Calculated properties

When Ca3Ta3NbN8 in R-3m, #166 is calculated with r2SCAN, the magnitude of e²qQ/h at the Ta site is 476 MHz, the highest nuclear quadrupole resonance frequency of tantalum is 102 MHz, the V_zz(Nb) is -0.87 ×10²¹ V/m², the EFG asymmetry parameter η at the Nb site is 0.00, the magnitude of e²qQ/h at the Nb site is 6.77 MHz and the highest nuclear quadrupole resonance frequency of niobium is 1.13 MHz.

We ran r²SCAN+U+rVV10 on K2VBr2Cl4 in I4/m and found that its magnitude of e²qQ/h at the V site is 10.2 MHz, its highest nuclear quadrupole resonance frequency of vanadium is 2.11 MHz, its V_zz(Br) is 24.1 ×10²¹ V/m², its EFG asymmetry parameter η at the Br site is 0.24, its magnitude of e²qQ/h at the Br site is 180 MHz and its highest nuclear quadrupole resonance frequency of bromine is 91.0 MHz.

When Ba2Pb(OH)6 in R-3, #148 is calculated with r²SCAN+rVV10, the magnitude of e²qQ/h at the H site is 0.259 MHz and the highest nuclear quadrupole resonance frequency of hydrogen is 0.195 MHz.

When MnSnOCl2 in Cmcm is calculated with r²SCAN+U+rVV10, the magnitude of e²qQ/h at the Cl site is 2.85 MHz and the highest nuclear quadrupole resonance frequency of chlorine is 1.44 MHz.

When EuCuGa2 in Cmcm, #63 is calculated with r2SCAN, the magnitude of e²qQ/h at the Cu site is 8.59 MHz, the highest nuclear quadrupole resonance frequency of copper is 4.56 MHz, the V_zz(Ga) is 5.31 ×10²¹ V/m², the EFG asymmetry parameter η at the Ga site is 0.47, the magnitude of e²qQ/h at the Ga site is 21.9 MHz and the highest nuclear quadrupole resonance frequency of gallium is 11.4 MHz.

When TiMnFe2 in P4/mmm, #123 is calculated with r2SCAN, the magnitude of e²qQ/h at the Mn site is 7.77 MHz, the highest nuclear quadrupole resonance frequency of manganese is 2.33 MHz, the V_zz(Fe) is 2.51 ×10²¹ V/m² and the EFG asymmetry parameter η at the Fe site is 0.14.

We ran r²SCAN+rVV10 on BaIn2Se2S2 in Cccm, #66 and found that its magnitude of e²qQ/h at the In site is 148 MHz, its highest nuclear quadrupole resonance frequency of indium is 24.4 MHz, its V_zz(Se) is -22.3 ×10²¹ V/m², its EFG asymmetry parameter η at the Se site is 0.34, its V_zz(S) is -9.56 ×10²¹ V/m² and its EFG asymmetry parameter η at the S site is 0.52.

When La2MgS3 in P-3m1 is calculated with r2SCAN, the magnitude of e²qQ/h at the Mg site is 1.54 MHz and the highest nuclear quadrupole resonance frequency of magnesium is 0.462 MHz.

When KBaLaBr6 in P-31c, #163 is calculated with r²SCAN+rVV10, the magnitude of e²qQ/h at the Ba site is 23.4 MHz, the highest nuclear quadrupole resonance frequency of barium is 11.7 MHz, the V_zz(La) is 1.16 ×10²¹ V/m², the EFG asymmetry parameter η at the La site is 0.00, the magnitude of e²qQ/h at the La site is 5.76 MHz and the highest nuclear quadrupole resonance frequency of lanthanum is 1.23 MHz.

We ran r²SCAN+rVV10 on Ca3MgI2Br6 in C2/m, #12 and found that its magnitude of e²qQ/h at the I site is 254 MHz and its highest nuclear quadrupole resonance frequency of iodine is 68.9 MHz.

When Sc6ZnIn in P4/mmm, #123 is calculated with r2SCAN, the magnitude of e²qQ/h at the In site is 14.0 MHz and the highest nuclear quadrupole resonance frequency of indium is 2.34 MHz.

When La2CuRuO6 in P-1, #2 is calculated with r²SCAN+U, the magnitude of e²qQ/h at the Cu site is 82.0 MHz, the highest nuclear quadrupole resonance frequency of copper is 42.5 MHz, the V_zz(Ru) is 13.7 ×10²¹ V/m², the EFG asymmetry parameter η at the Ru site is 0.17, the magnitude of e²qQ/h at the Ru site is 153 MHz and the highest nuclear quadrupole resonance frequency of ruthenium is 45.5 MHz.

We ran r²SCAN+rVV10 on Cs2NaTl3Cl6 in C2/m, #12 and found that its magnitude of e²qQ/h at the Na site is 1.51 MHz and its highest nuclear quadrupole resonance frequency of sodium is 0.780 MHz.

We ran r²SCAN+rVV10 on La2Ge2Bi in P4/mbm, #127 and found that its magnitude of e²qQ/h at the Ge site is 67.3 MHz, its highest nuclear quadrupole resonance frequency of germanium is 11.2 MHz, its V_zz(Bi) is -74.5 ×10²¹ V/m², its EFG asymmetry parameter η at the Bi site is 0.00, its magnitude of e²qQ/h at the Bi site is 760 MHz and its highest nuclear quadrupole resonance frequency of bismuth is 127 MHz.

When Ti2Ni2Sb in P4/mbm, #127 is calculated with r2SCAN, the magnitude of e²qQ/h at the Ni site is 10.5 MHz, the highest nuclear quadrupole resonance frequency of nickel is 5.58 MHz, the V_zz(Sb) is 1.87 ×10²¹ V/m², the EFG asymmetry parameter η at the Sb site is 0.00, the magnitude of e²qQ/h at the Sb site is 24.6 MHz and the highest nuclear quadrupole resonance frequency of antimony is 7.39 MHz.

When SrCa2ZnSe4 in Cmcm, #63 is calculated with r²SCAN+rVV10, the magnitude of e²qQ/h at the Ca site is 1.52 MHz, the highest nuclear quadrupole resonance frequency of calcium is 0.325 MHz, the V_zz(Zn) is -1.51 ×10²¹ V/m², the EFG asymmetry parameter η at the Zn site is 0.95, the magnitude of e²qQ/h at the Zn site is 4.47 MHz and the highest nuclear quadrupole resonance frequency of zinc is 1.19 MHz.

When Hf3CuAl3Si2 in P-62m, #189 is calculated with r2SCAN, the magnitude of e²qQ/h at the Cu site is 10.4 MHz, the highest nuclear quadrupole resonance frequency of copper is 5.18 MHz, the V_zz(Al) is -0.92 ×10²¹ V/m², the EFG asymmetry parameter η at the Al site is 0.88, the magnitude of e²qQ/h at the Al site is 3.25 MHz and the highest nuclear quadrupole resonance frequency of aluminum is 0.877 MHz.

We ran r2SCAN on Mg2Au8Ga in Immm, #71 and found that its magnitude of e²qQ/h at the Ga site is 39.6 MHz and its highest nuclear quadrupole resonance frequency of gallium is 19.8 MHz.

We ran r²SCAN+U on LiGaV4O8 in I-4 and found that its magnitude of e²qQ/h at the Ga site is 0.856 MHz, its highest nuclear quadrupole resonance frequency of gallium is 0.459 MHz, its V_zz(V) is -6.89 ×10²¹ V/m², its EFG asymmetry parameter η at the V site is 0.23, its magnitude of e²qQ/h at the V site is 8.67 MHz and its highest nuclear quadrupole resonance frequency of vanadium is 1.85 MHz.

We ran r²SCAN+rVV10 on K2BaBr6 in P-1, #2 and found that its magnitude of e²qQ/h at the Ba site is 50.2 MHz and its highest nuclear quadrupole resonance frequency of barium is 26.5 MHz.

When La2InAl2 in P4/mbm, #127 is calculated with r2SCAN, the magnitude of e²qQ/h at the In site is 64.5 MHz, the highest nuclear quadrupole resonance frequency of indium is 10.8 MHz, the V_zz(Al) is -2.51 ×10²¹ V/m², the EFG asymmetry parameter η at the Al site is 0.97, the magnitude of e²qQ/h at the Al site is 8.90 MHz and the highest nuclear quadrupole resonance frequency of aluminum is 2.37 MHz.

When CrI2Br in C2/m, #12 is calculated with r²SCAN+U+rVV10, the magnitude of e²qQ/h at the I site is 736 MHz, the highest nuclear quadrupole resonance frequency of iodine is 218 MHz, the V_zz(Br) is -26.0 ×10²¹ V/m², the EFG asymmetry parameter η at the Br site is 0.32, the magnitude of e²qQ/h at the Br site is 194 MHz and the highest nuclear quadrupole resonance frequency of bromine is 98.8 MHz.

We ran r²SCAN+rVV10 on 2H-chromium disulfide in P6_3/mmc, #194 and found that its magnitude of e²qQ/h at the S site is 10.4 MHz and its highest nuclear quadrupole resonance frequency of sulfur is 5.19 MHz.

When Na2ScCrS4 in P2/m, #10 is calculated with r2SCAN, the magnitude of e²qQ/h at the Cr site is 2.74 MHz and the highest nuclear quadrupole resonance frequency of chromium is 1.41 MHz.